Calculated properties

* Ca6N3I2Br (P-3m1): Boltzmann equation in r2SCAN off-diagonal fraction κ_OD/κ_L at 300 K (BTE, r2SCAN) 4.67 %, anisotropy factor κ_lat(max)/κ_lat(min) at T = 300 K from the BTE with the r2SCAN meta-GGA 2.16, 300 K lattice thermal conductivity (LTC) in the lowest-κ direction from r2SCAN Boltzmann transport calculations 2.24 W/mK, average phonon broadening relative to mode frequency at 300 K from the BTE with the r2SCAN functional 3.13 %, directionally averaged lattice thermal conductivity κ_L at 300 K from the r2SCAN phonon BTE 3.96 W/mK, average lattice thermal conductivity at 300 K for a grain size of 20 nm (r2SCAN) 2.21 W/mK
* Ga2GeO5 (P-1): Boltzmann equation in r2SCAN off-diagonal fraction κ_OD/κ_L at 300 K (BTE, r2SCAN) 6.30 %, anisotropy factor κ_lat(max)/κ_lat(min) at T = 300 K from the BTE with the r2SCAN meta-GGA 1.40, 300 K lattice thermal conductivity (LTC) in the lowest-κ direction from r2SCAN Boltzmann transport calculations 8.19 W/mK, average phonon broadening relative to mode frequency at 300 K from the BTE with the r2SCAN functional 1.68 %, directionally averaged lattice thermal conductivity κ_L at 300 K from the r2SCAN phonon BTE 9.72 W/mK, average lattice thermal conductivity at 300 K for a grain size of 20 nm (r2SCAN) 2.98 W/mK
* Cu2CdSnSeS3 (Cm): Boltzmann equation in r2SCAN off-diagonal fraction κ_OD/κ_L at 300 K (BTE, r2SCAN) 2.04 %, anisotropy factor κ_lat(max)/κ_lat(min) at T = 300 K from the BTE with the r2SCAN meta-GGA 1.23, 300 K lattice thermal conductivity (LTC) in the lowest-κ direction from r2SCAN Boltzmann transport calculations 4.72 W/mK, average phonon broadening relative to mode frequency at 300 K from the BTE with the r2SCAN functional 3.07 %, isotropic average of the lattice thermal conductivity at 300 K at the r2SCAN level 5.17 W/mK
* CaGa2S4 (Cccm): Boltzmann equation in r2SCAN off-diagonal fraction κ_OD/κ_L at 300 K (BTE, r2SCAN) 6.00 %, anisotropy factor κ_lat(max)/κ_lat(min) at T = 300 K from the BTE with the r2SCAN meta-GGA 2.88, 300 K lattice thermal conductivity (LTC) in the lowest-κ direction from r2SCAN Boltzmann transport calculations 1.89 W/mK, average phonon broadening relative to mode frequency at 300 K from the BTE with the r2SCAN functional 2.30 %, directionally averaged lattice thermal conductivity κ_L at 300 K from the r2SCAN phonon BTE 3.09 W/mK
* SrLa2Te4 (I-42d): Boltzmann equation in r2SCAN off-diagonal fraction κ_OD/κ_L at 300 K (BTE, r2SCAN) 17.36 %, anisotropy factor κ_lat(max)/κ_lat(min) at T = 300 K from the BTE with the r2SCAN meta-GGA 1.03, 300 K lattice thermal conductivity (LTC) in the lowest-κ direction from r2SCAN Boltzmann transport calculations 1.02 W/mK, r2SCAN average phonon linewidth-to-frequency ratio at 300 K 1.9 %, directionally averaged lattice thermal conductivity κ_L at 300 K from the r2SCAN phonon BTE 1.03 W/mK
* Sr2ZnO3 (C2/c): Boltzmann equation in r2SCAN off-diagonal fraction κ_OD/κ_L at 300 K (BTE, r2SCAN) 26.15 %, anisotropy factor κ_lat(max)/κ_lat(min) at T = 300 K from the BTE with the r2SCAN meta-GGA 1.38, 300 K lattice thermal conductivity (LTC) in the lowest-κ direction from r2SCAN Boltzmann transport calculations 1.59 W/mK, average phonon broadening relative to mode frequency at 300 K from the BTE with the r2SCAN functional 4.29 %, isotropic average of the lattice thermal conductivity at 300 K at the r2SCAN level 1.97 W/mK
* Cd2PI (I-42d): Boltzmann equation in r2SCAN off-diagonal fraction κ_OD/κ_L at 300 K (BTE, r2SCAN) 16.86 %, anisotropy factor κ_lat(max)/κ_lat(min) at T = 300 K from the BTE with the r2SCAN meta-GGA 1.13, 300 K lattice thermal conductivity (LTC) in the lowest-κ direction from r2SCAN Boltzmann transport calculations 0.66 W/mK, average phonon broadening relative to mode frequency at 300 K from the BTE with the r2SCAN functional 5.28 %, directionally averaged lattice thermal conductivity κ_L at 300 K from the r2SCAN phonon BTE 0.69 W/mK
* Mg2In2SeS4 (P-3m1): Boltzmann equation in r2SCAN+rVV10 off-diagonal fraction κ_OD/κ_L at 300 K (BTE, r2SCAN) 2.46 %, lattice thermal conductivity anisotropy κ_max/κ_min at 300 K (dispersion-corrected r2SCAN) 5.69, 300 K lattice thermal conductivity (LTC) in the lowest-κ direction from r2SCAN Boltzmann transport calculations 1.59 W/mK, mean fractional phonon linewidth ⟨Γ/ω⟩ at T = 300 K from vdW-corrected r²SCAN 2.3 %, directionally averaged lattice thermal conductivity κ_L at 300 K from the r2SCAN phonon BTE 6.55 W/mK
* MnGa2S4 (I-4): Boltzmann equation in r2SCAN off-diagonal fraction κ_OD/κ_L at 300 K (BTE, r2SCAN) 1.00 %, average phonon broadening relative to mode frequency at 300 K from the BTE with the r2SCAN functional 0.90 %
* Ga4GeBi2Te (I-42m): Boltzmann equation in r2SCAN+rVV10 off-diagonal fraction κ_OD/κ_L at 300 K (BTE, r2SCAN) 0.73 %, mean fractional phonon linewidth ⟨Γ/ω⟩ at T = 300 K from vdW-corrected r²SCAN 1.0 %
* orthorhombic CaZrO3 (Pnma): Boltzmann equation in r2SCAN off-diagonal fraction κ_OD/κ_L at 300 K (BTE, r2SCAN) 15.55 %, anisotropy factor κ_lat(max)/κ_lat(min) at T = 300 K from the BTE with the r2SCAN meta-GGA 1.14, 300 K lattice thermal conductivity (LTC) in the lowest-κ direction from r2SCAN Boltzmann transport calculations 3.97 W/mK, average phonon broadening relative to mode frequency at 300 K from the BTE with the r2SCAN functional 2.83 %, isotropic average of the lattice thermal conductivity at 300 K at the r2SCAN level 4.32 W/mK; vs measured: thermal conductivity 4.6 W/(m K) (commercial dielectric ceramic grade)
* MgGa2Te2Se2 (C2): Boltzmann equation in r2SCAN off-diagonal fraction κ_OD/κ_L at 300 K (BTE, r2SCAN) 1.00 %, anisotropy factor κ_lat(max)/κ_lat(min) at T = 300 K from the BTE with the r2SCAN meta-GGA 1.35, 300 K lattice thermal conductivity (LTC) in the lowest-κ direction from r2SCAN Boltzmann transport calculations 4.50 W/mK, average phonon broadening relative to mode frequency at 300 K from the BTE with the r2SCAN functional 0.90 %, isotropic average of the lattice thermal conductivity at 300 K at the r2SCAN level 5.21 W/mK